Computed values

r2SCAN+U run on La2PuO6 (Immm) finished: avg. Bader charge (La) = 2.17 e, avg. Bader charge (Pu) = 2.69 e, avg. Bader charge (O) = -1.17 e
r2SCAN+rVV10 run on orthorhombic Rb2AgNbTe4 (Fddd, orthorhombic) finished: avg. Bader charge (Rb) = 0.81 e, avg. Bader charge (Ag) = 0.04 e, avg. Bader charge (Nb) = 1.31 e, avg. Bader charge (Te) = -0.74 e
r2SCAN+rVV10 run on monoclinic La5Te7 (C2/m, monoclinic) finished: avg. Bader charge (La) = 1.70 e, avg. Bader charge (Te) = -1.21 e
r2SCAN+U run on monoclinic Ac2NiMnO6 (C2/m, monoclinic) finished: avg. Bader charge (Ni) = 1.35 e, avg. Bader charge (Mn) = 1.97 e, avg. Bader charge (Ac) = 2.29 e, avg. Bader charge (O) = -1.32 e
r²SCAN run on monoclinic Ag6Zn2Al (C2/c, monoclinic) finished: avg. Bader charge (Ag) = -0.30 e, avg. Bader charge (Zn) = 0.33 e, avg. Bader charge (Al) = 1.15 e
r²SCAN run on BaPd4CuSb2 (R-3m) finished: avg. Bader charge (Ba) = 1.28 e, avg. Bader charge (Pd) = -0.49 e, avg. Bader charge (Cu) = 0.28 e, avg. Bader charge (Sb) = 0.20 e
r²SCAN run on orthorhombic Sc3IrGa2AlGe2 (Amm2, orthorhombic) finished: avg. Bader charge (Sc) = 1.54 e, avg. Bader charge (Ir) = -2.71 e, avg. Bader charge (Ga) = 0.03 e, avg. Bader charge (Al) = 1.73 e, avg. Bader charge (Ge) = -1.85 e
r2SCAN+U run on monoclinic molybdenum tris(metaphosphate) (Cc, monoclinic) finished: avg. Bader charge (Mo) = 2.18 e, avg. Bader charge (P) = 3.91 e, avg. Bader charge (O) = -1.54 e
r²SCAN run on orthorhombic Li5BiS4 (Immm, orthorhombic) finished: avg. Bader charge (Li) = 0.89 e, avg. Bader charge (Bi) = 1.34 e, avg. Bader charge (S) = -1.45 e
r²SCAN run on cubic In7Ga (Fm-3m, cubic) finished: avg. Bader charge (In) = 0.02 e, avg. Bader charge (Ga) = -0.13 e
r²SCAN run on rhombohedral LaCuGaAl (R3m, rhombohedral) finished: avg. Bader charge (La) = 1.39 e, avg. Bader charge (Cu) = -1.20 e, avg. Bader charge (Ga) = -0.76 e, avg. Bader charge (Al) = 0.57 e
r²SCAN run on monoclinic Zr6C3ON2 (C2/m, monoclinic) finished: avg. Bader charge (Zr) = 1.98 e, avg. Bader charge (C) = -2.18 e, avg. Bader charge (O) = -1.50 e, avg. Bader charge (N) = -1.92 e
r2SCAN+rVV10 run on orthorhombic NaAgHgCl4 (Imma, orthorhombic) finished: avg. Bader charge (Na) = 0.88 e, avg. Bader charge (Ag) = 0.63 e, avg. Bader charge (Hg) = 0.93 e, avg. Bader charge (Cl) = -0.61 e
r²SCAN run on tetragonal Mg5PdAu2In2 (P4/mbm, tetragonal) finished: avg. Bader charge (Mg) = 1.53 e, avg. Bader charge (Pd) = -2.69 e, avg. Bader charge (Au) = -2.04 e, avg. Bader charge (In) = -0.45 e
r²SCAN run on trigonal Sr6CuAg (P-31c, trigonal) finished: avg. Bader charge (Sr) = 0.85 e, avg. Bader charge (Cu) = -2.66 e, avg. Bader charge (Ag) = -2.45 e
r2SCAN+U run on monoclinic Mg2MnSbO6 (P21/m, monoclinic) finished: avg. Bader charge (Mg) = 1.77 e, avg. Bader charge (Mn) = 1.85 e, avg. Bader charge (Sb) = 3.05 e, avg. Bader charge (O) = -1.41 e
r2SCAN+rVV10 run on rhombohedral Cd5SeS4 (R3m, rhombohedral) finished: avg. Bader charge (Cd) = 0.91 e, avg. Bader charge (Se) = -0.81 e, avg. Bader charge (S) = -0.93 e
r2SCAN+rVV10 run on triclinic Tl2HgZn2I6 (P-1, triclinic) finished: avg. Bader charge (Tl) = 0.62 e, avg. Bader charge (Hg) = 0.00 e, avg. Bader charge (Zn) = 0.79 e, avg. Bader charge (I) = -0.47 e
r²SCAN run on MgNi4Sb (F-43m) finished: avg. Bader charge (Mg) = 1.63 e, avg. Bader charge (Ni) = -0.39 e, avg. Bader charge (Sb) = -0.07 e
r²SCAN run on Sc6ZnP2S3 (C2/m) finished: avg. Bader charge (Sc) = 1.63 e, avg. Bader charge (Zn) = -1.49 e, avg. Bader charge (P) = -1.87 e, avg. Bader charge (S) = -1.52 e
r²SCAN run on Hf2Fe3Pt (P63/mmc) finished: avg. Bader charge (Hf) = 1.45 e, avg. Bader charge (Fe) = -0.32 e, avg. Bader charge (Pt) = -1.92 e
r2SCAN+rVV10 run on triclinic C14H20O4 (P-1, triclinic) finished: avg. Bader charge (C) = 0.24 e, avg. Bader charge (H) = 0.07 e, avg. Bader charge (O) = -1.18 e
r²SCAN run on tetragonal Eu5Ge3 (I4/mcm, tetragonal) finished: avg. Bader charge (Eu) = 1.10 e, avg. Bader charge (Ge) = -1.84 e
r²SCAN run on monoclinic Ba3PdAu (C2/m, monoclinic) finished: avg. Bader charge (Ba) = 1.06 e, avg. Bader charge (Pd) = -1.62 e, avg. Bader charge (Au) = -1.57 e
r2SCAN+rVV10 run on orthorhombic KBa2USe5 (Immm, orthorhombic) finished: avg. Bader charge (K) = 0.88 e, avg. Bader charge (Ba) = 1.46 e, avg. Bader charge (U) = 1.98 e, avg. Bader charge (Se) = -1.16 e
r²SCAN run on BaEr2Si3O10 (P21/m) finished: avg. Bader charge (Ba) = 1.67 e, avg. Bader charge (Er) = 2.27 e, avg. Bader charge (Si) = 3.32 e, avg. Bader charge (O) = -1.62 e
r²SCAN run on triclinic Y3MgCo (P-1, triclinic) finished: avg. Bader charge (Y) = 1.11 e, avg. Bader charge (Mg) = -1.13 e, avg. Bader charge (Co) = -2.19 e
r²SCAN run on Sc2Ni6C (P4/mmm) finished: avg. Bader charge (Sc) = 1.55 e, avg. Bader charge (Ni) = -0.33 e, avg. Bader charge (C) = -1.10 e
r²SCAN run on tetragonal Fe4CoPt3 (I4/mmm, tetragonal) finished: avg. Bader charge (Fe) = 0.68 e, avg. Bader charge (Co) = 0.06 e, avg. Bader charge (Pt) = -0.92 e
r²SCAN run on orthorhombic Fr2PdO2 (Immm, orthorhombic) finished: avg. Bader charge (Fr) = 0.79 e, avg. Bader charge (Pd) = 0.63 e, avg. Bader charge (O) = -1.11 e
r²SCAN run on monoclinic AgPdO2 (C2/m, monoclinic) finished: avg. Bader charge (Ag) = 0.56 e, avg. Bader charge (Pd) = 1.22 e, avg. Bader charge (O) = -0.89 e
r2SCAN+rVV10 run on triclinic ZnInGaTe3S (P1, triclinic) finished: avg. Bader charge (Zn) = 0.67 e, avg. Bader charge (In) = 0.94 e, avg. Bader charge (Ga) = 0.85 e, avg. Bader charge (Te) = -0.52 e, avg. Bader charge (S) = -0.91 e